Simulation summary

compound & symmetry & system & method & remark & magnetic moment [μB per atom] \\
\hline
Ta5Fe4Cu & P4/mmm & - & HSEsol & - & 0.42 \\
Ta2MnPd9 & I4/mmm, No. 139 & I4/mmm order with 67% unlike pairs & GGA-PBEsol & not the ground state & 0.41 \\